At the r2SCAN+rVV10 level, an F atom (bonded to Si of the surface) of adsorbed atomic F on amorphous SiO2 with 4.1 Si-CH3 per nm² (coverage 0.69 per nm²) (remark: one small patch, and a learned potential made the glass; at best metastable, as a reacted form is lower) shows a bond length F-Si (to the surface) of 1.60 Å and a height above the adsorbate-free surface's top heavy atom of -2.3 Å.

According to optB88-vdW//rev-vdW-DF2, H elimination from adsorbed Ir(hfac)(CO)2, Ir(hfac)(CO)2* → Ir(CF3C(O)CC(CF3)O)(CO)2* + H*, on Ir(211) at a CO precoverage of 7.7 nm⁻² (1.82 nm² cell, hfac: hexafluoroacetylacetonate) (remark: the same calculation in rev-vdW-DF2 missed its lab check on clean surfaces' barriers) has an energy of the transition state relative to the gas-phase reactant of 0.21 eV and an energy of the transition state less that on the clean surface, both relative to the gas of 2.69 eV.

According to r2SCAN with a full core hole, an O atom (neighbours Ga at 1.79 Å (which has 4 O), Zn at 1.94 Å (5 O), Ga at 1.97 Å (6 O)) in amorphous gallium zinc oxide with an atomic Ga:Zn ratio of 5:1 (sample 3, generated by quenching, no defect introduced, smeared by 1 eV, energy axis anchored to the peak position measured for ZnO) (remark: not checked against measurements; a learned potential made the glass) has a peak cross-section of the O K-edge absorption (1st of 4 peaks) of 1.06 Mb, a peak cross-section of the O K-edge absorption (2nd of 4 peaks) of 0.88 Mb, a peak cross-section of the O K-edge absorption (3rd of 4 peaks) of 0.62 Mb and a peak cross-section of the O K-edge absorption (4th of 4 peaks) of 0.46 Mb.

According to DFT-r2SCAN, an As–Be defect pair (As_N–Be_i) in GaN (charge +2, Cs symmetry, local vibrational mode: the 5th highest of 7, in a phonon gap) has a share of the mode's kinetic energy (on an N 1.71 Å from the defect's Be, the higher in share of 2 such) of 0.33, a share of the mode's kinetic energy (on an N 1.71 Å from the defect's Be, the lower in share of 2 such) of 0.31, a share of the mode's kinetic energy (on the defect's Be) of 0.16, a share of the mode's kinetic energy (on a Ga 2.31 Å from the defect's Be) of 0.04 and a share of the mode's kinetic energy (on a Ga 2.32 Å from the defect's Be) of 0.04.

According to r2SCAN+rVV10//rev-vdW-DF2, the reaction Ni(dmap)* → Ni* + dmap* on Ni/Si-terminated NiSi(111) precovered with 10.4 O per nm² (1.16 nm² cell, dmap: 1-dimethylamino-2-propoxide) (remark: the same calculation in rev-vdW-DF2 missed its lab check on clean surfaces' barriers; the layer has a lower arrangement that the search missed; the surface itself rearranges; the layer rearranges into a lower form than its reference; the search may have missed a lower arrangement of the layer; may include a further rebuilding of the surface; the clean surface was searched harder than the layer; only an estimate, as no saddle converged) has an energy of the transition state less that on the clean surface, both relative to the gas of -0.29 eV.

According to r2SCAN+rVV10, a C atom (in C12H10Co2O6; bonded to O and 2 Co) of reacted dicobalt hexacarbonyl tert-butylacetylene (rearranged) on clean m-HfO2(-111) (surface concentration Γ = 0.76 nm⁻²) (remark: other products may be lower) has a bond length C-O of 1.17 Å, a shortest bond length C-Co of 1.74 Å, a longest bond length C-Co of 2.24 Å and a height above the adsorbate-free surface's top heavy atom of 2.1 Å.

At the PW6B95-D3(BJ)//ωB97X-D3(BJ) level, the pre-reactive complex for the silylation reaction RhCl3 + SiH2Cl2 → Rh(SiHCl2)Cl2 + HCl in the gas phase (singlet state) (remark: not checked against measurements; a ground state's spin is unsure) shows an enthalpy at 298 K relative to the separated reactants of -68.1 kJ/mol.

According to r2SCAN+rVV10//rev-vdW-DF2, SiCl2* on Rh(100) (remark: the same calculation in rev-vdW-DF2 missed its lab check; some starts fell apart, so it may be short-lived) has an adsorption energy (negative if bound) of -4.21 eV and a formation energy (against HCl(g), SiH4(g) and H2(g)) of -4.12 eV.

According to rev-vdW-DF2, an ordered monolayer of the thiol C12H26S (R-SH → RS* + H*, R = dodecyl, H* on a surface anion) on unpassivated (010) face of β-Ga2O3 (1.46 molecules/nm², 1 per cell) (remark: this kind of calculation missed its lab check; such changes were mostly too negative) has a change in work function on coating (the step in the vacuum level, with no band bending) of -1.34 eV.

According to DFT-r2SCAN, S at the (20-21)[1-210] symmetric tilt grain boundary in hcp Ru (one solute atom per 0.72 nm²) (remark: not checked against measurements; the host has moments that may be an artifact) has a free-surface segregation energy from a substitutional site in bulk Ru (negative if bound) (solute at its most stable site on either fracture surface) of -5.13 eV.

According to binary-encounter-Bethe (BEB) theory on G0W0 levels//ωB97X-D3(BJ), gaseous BCl2(O2CH) (name: dichloro(formato)borane) (remark: not checked against measurements) has an electron energy at the peak of the ionization cross section of 82 eV.

According to DFT-HSE06, Hf-site W near the a-HfO2/a-SiO2 interface (d = 0.3 Å from interface 2 into a-HfO2, local coordination 7 × O) (remark: one site in one model) has a net spin moment (charge state -1) of 1 μB, a length of the W atom's shortest bond, to O (charge state -1) of 1.903 Å, an intrinsic atomic orbital (IAO) charge of the W atom (charge state -1) of 1.32 e and a largest Hirshfeld spin of one atom, on W (charge state -1) of 0.81 μB.

At the DD-r2SCAN level, a Mg–Mg defect pair (Mg_B–Mg_B) in cubic BN (most stable configuration of each charge state) (remark: not checked against measurements) shows a lowest principal value of the elastic dipole (positive if it expands the crystal) (charge -1, Fermi level at the valence band top) of 37.4 eV, a middle principal value of the elastic dipole (positive if it expands the crystal) (charge -1, Fermi level at the valence band top) of 57.4 eV and a highest principal value of the elastic dipole (positive if it expands the crystal) (charge -1, Fermi level at the valence band top) of 59.4 eV.

At the r2SCAN + T-matrix and Boltzmann transport level, Cu at the C position in 3C-SiC (space group F-43m, No. 216) (charge state +2, 1 unpaired electron, free-carrier scattering neglected, defect concentration 1 × 10²⁰ cm⁻³) (remark: this method missed its lab check on dopants that give free carriers; leaves out scattering by the defect's spin or reorientation; may not be converged in the phonon mesh; rough, as its electronic state depends on the k-points) shows a lattice thermal conductivity at 300 K (with only the defect's mass change) of 256 W/(m K).

At the r2SCAN+rVV10 level, a Cl atom (bonded to Al of the surface; accepting an H bond from O) of reacted SiH2Cl2 (split into ClH3OSi (with OH from the slab, with no bond to the surface) and Cl (on Al)) on hydroxylated α-Al2O3(0001), with 5.1 terminal OH and 5.1 bridging OH per nm² (coverage 0.73 per nm²) (remark: other products may be lower) shows a bond length Cl-Al (to the surface) of 2.14 Å, a hydrogen-bond length from H to its acceptor (accepted from O) of 2.57 Å and a height above the adsorbate-free surface's top heavy atom of 0.3 Å.

At the r2SCAN+rVV10 level, Mo(211) + 4.1 S/nm² (adsorbed on the bare surface) (lateral cell area of 0.97 nm²) (remark: r2SCAN+rVV10's magnetism here may be an artefact) shows a mean Bader charge before the modification (surface Mo bonded to 1 S of the added atoms) of 0.05 e, a mean Bader charge after the modification (surface Mo bonded to 1 S of the added atoms) of 0.21 e, a mean length of the intact back bonds to Mo before the modification (surface Mo bonded to 1 S of the added atoms) of 2.704 Å and a mean length of the intact back bonds to Mo after the modification (surface Mo bonded to 1 S of the added atoms) of 2.712 Å.

At the DFT-r2SCAN level, an O atom (bonded to 1 Ga and 2 Zn; to 1 Ga and 3 Zn without the defect; 3.77 Å from the defect) at an O vacancy with one H 3.8 Å away (charge -1; as H on metal; the missing O was bonded to 2 Ga and 1 Zn; the metals nearest to the vacant site are Zn at 1.7 Å, Ga at 1.8 Å, Zn at 2.1 Å, Zn at 2.4 Å and Zn at 2.8 Å) in amorphous gallium zinc oxide with an atomic Ga:Zn ratio of 1:2 (remark: not checked against measurements; a learned potential made the glass; metals trap two of the electrons, and in HSE06 such forms are almost never as stable as charge +1; without the cell's charged background, about 0.2 eV higher per unit of positive charge; with the core hole its sign may differ) shows an initial-state O 1s binding-energy shift (relative to its element's mean in the defect-free film) of -0.39 eV and an initial-state O 1s binding-energy shift (relative to the same atom without the defect) of -0.13 eV.

According to DFT-HSE06, C at the O position in ordered Hf0.5Zr0.5O2 (space group Pc, No. 7) (initially on an O site coordinated by 2 Hf + 2 Zr (mean bond 2.19 Å), after trapping an electron on an O site with 2 Hf + 2 Zr (mean bond 2.19 Å), magnetic moment 0 μB for q = +4 and 1 μB for q = +3, q = +3 in its metastable geometry) (remark: it has rearranged away from the named sites; from an extrapolated curve; such values missed their lab check) has a relaxation energy (charge +3, from the geometry of charge +4) of 1.15 eV and a Huang Rhys factor (charge +3, from the geometry of charge +4) of 45.

At the HSE06 (partly with r2SCAN force constants) + T-matrix level, an Al interstitial in cubic BAs (net charge +1 e) (remark: not checked against measurements; rough, as its electronic state depends on the k-points; the force constants are rough) shows a lowest resonant phonon-scattering frequency (sharp or broad, from the scattering phase shifts) of 6.2 THz.

At the transition-state theory with Eckart tunneling on ωB97M-V//ωB97X-D3(BJ) level, the reaction of gaseous Si(CH3)3(N(CH3)2) with GeH4 to give SiH(CH3)3 and GeH3N(CH3)2 (remark: not checked against measurements) shows a log10 of the reaction probability per collision (100 °C, high-pressure limit) of -29.3, a log10 of the reaction probability per collision (200 °C, high-pressure limit) of -24.3, a log10 of the reaction probability per collision (300 °C, high-pressure limit) of -21.0 and a log10 of the reaction probability per collision (400 °C, high-pressure limit) of -18.6.

According to HISS, interstitial H in the Al2O3/Si(001) interface region (3.7 Å into the Si from interface 1, the upper (001) face of Si against Al2O3, bonded to 2 Si at charge +1, bonded to 1 Si at charge -1, Fermi level at the VBM of Si, against H2 molecules) (remark: one site in one model; not checked against measurements) has a formation energy (charge 0) of 1.54 eV and a formation energy (charge -1) of 2.66 eV.

At the HSE06//r2SCAN+rVV10 level, Cl-terminated Ge(111) (one Cl per top Ge) with 21.7 O per nm² adsorbed (lateral cell area of 1.25 nm²) (remark: a rebuilt layer, which a real surface needn't reach; r2SCAN+rVV10 missed its lab check on level shifts) shows a highest occupied level of the slab's upper half (relative to vacuum) of -6.60 eV and a lowest unoccupied level of the slab's upper half (relative to vacuum) of -3.92 eV.

According to DFT-PBEsol, a rutile TiO2 supercell (8 formula units) containing 1 oxygen vacancy and 2 Y substituting for Ti (lowest arrangement found, (110) film clamped to the lattice of SnO2, space group Imm2) (remark: not checked against measurements; for one orientation of the dopants; the film keeps a shear from its dopants' order) has a strain imposed on the film's plane through the basal lattice constant (positive if tensile) of 0.45 % and a strain imposed on the film's plane through lattice constant c (positive if tensile) of 2.93 %.

According to r2SCAN+rVV10, layered hexagonal Zn0.67Mg0.33O doped with 4.17 cat% Sr, held flat (fully relaxed Zn30Mg16Sr2O48 supercell, one special quasi-random structure) has an effective coordination number of O of 4.5 and a mean bond length of O of 2.042 Å.

At the DFT-PBEsol level, perovskite CaTiO3 with 1 Mg_Ti and 1 W_Ti substitutions in 8 formula units (most stable arrangement identified, P1 cell fully relaxed at 0 GPa) (remark: not checked against measurements) shows a lowest zone-center optical phonon (40-atom cell, no LO-TO splitting) of 49 cm-1 and a highest zone-center optical phonon (40-atom cell, no LO-TO splitting) of 849 cm-1.

At the r2SCAN+rVV10 level, a (110) superlattice of perovskite SrTiO3 and SrZrO3 (2 and 2 cation planes in turn, stress-free, space group Pc) (remark: not checked against measurements) shows a mean bond length of Sr of 2.704 Å, a shortest bond of Sr of 2.481 Å, an effective coordination number of Sr of 9.3, a largest displacement of Sr from its ideal site of 0.27 Å, a mean bond length of Ti of 1.947 Å and a shortest bond of Ti of 1.840 Å.

According to LC-ωPBE-D3(BJ)/SMD//B3LYP-D4, the Si–O bond cleavage of SiH(CH3)2–OSiH3 by the F⁻ anion in aqueous solution (cluster model of a silylated oxide or low-k dielectric film) (3 additional explicit H₂O, etchant at 1 mol L⁻¹, associative reaction path) (remark: this method missed its lab check; the change with temperature is unreliable) has a log10 of the Eyring rate per bond in s⁻¹ (80 °C, 1 mol/L of etchant) of -0.4.

According to HISS, Si-site La near the a-La2O3/a-SiO2 interface (d = 2.7 Å from interface 1 into a-SiO2, local coordination 4 × O) (remark: one site in one model; shallow levels aren't counted; includes a wider rearrangement of the stack) has a stable charge across the gap of amorphous La2O3 of -1 e.

According to RPBE ΔSCF on r2SCAN+rVV10 geometries, a C atom (in C4H10AlO; bonded to H, O and 2 C) of the adsorbed product of the step AlMe2(OiPr) → AlMe(OiPr)* + Me* on bare TiN(100) (coverage 0.86 per nm²) (remark: not checked against measurements; the program warned about the relaxation's electronic state; the product may have lower forms; the hole is probably overscreened in this small cell) has a core-level C 1s binding-energy shift (relative to C bonded to H, O and 2 C in gaseous AlMe2(OiPr), after adding the adsorbate-free surface's work function) of -1.70 eV.

At the DD-PBE0 on HSE06 geometries level, Pd at the Al position in AlN (charge +1, spin 1, about C3v symmetry, nucleus: N with 3 Al at 1.93 to 1.94 Å and 1 Pd at 2.00 Å, 2.0 Å from the atom with the most spin) shows an isotropic ¹⁴N hyperfine coupling a of 0.62 MHz, an axial ¹⁴N hyperfine coupling b (A∥ = a + 2b) of -1.84 MHz, a quadrupole coupling eQVzz/h of ¹⁴N of 5.03 MHz and a net spin on the atom (in its Voronoi cell) of -0.008 electrons.

At the PBEsol ΔSCF on r2SCAN+rVV10 geometries level, a Cl atom (bonded to 2 Zn of the surface) of the adsorbed product of the step SiCl3* → SiCl2* + Cl* (earlier: Si2Cl6 dissociates at its bond to SiCl3; SiCl3 = trichlorosilyl) on bare wurtzite ZnO(10-10) (coverage 0.75 per nm²) (remark: not checked against measurements; the product may have lower forms) shows a core-level Cl 2p3/2 binding-energy shift (relative to Cl bonded to Si in gaseous Si2Cl6) of -2.95 eV.

At the r2SCAN-D4/SMD//B3LYP-D4 level, the Si–N scission of a water-solvated silicon nitride cluster (Si(NHSiH3)2(OH)-NHSiH3) by H3PO4 in combination with the H3O⁺ cation (3 more waters included explicitly, 1 mol dm⁻³ etchant with its components already associated, proceeds associatively) (remark: this method missed its lab check; the change with temperature is unreliable; ωB97M-V's Si-N barriers are far below those from measured etch rates) shows a log10 of the Eyring rate per bond in s⁻¹ (80 °C, 1 mol/L of preassociated etchant) of 3.7 and a log10 of the Eyring rate per bond in s⁻¹ (160 °C, 1 mol/L of preassociated etchant) of 3.4.